Computed values

transition structure for formation of WH₃Br₂ and SiH₃Br via gas-phase ligand exchange of WH₂Br₃ with SiH₄, along the doublet reaction coordinate by ωB97X-D3(BJ) -> length of the developing silicon–bromine bond 2.40 angstrom, Mayer bond order of the forming Si-Br bond 0.77